Crystal  Space group  Functional  Remark  χ (semilocal DFT) [eV]  Semilocal ionization energy [eV]
CdMgSe2 (100)  P-4m2, #115  r2SCAN+rVV10  from the mean of two faces 0.3 eV apart  4.24  6.28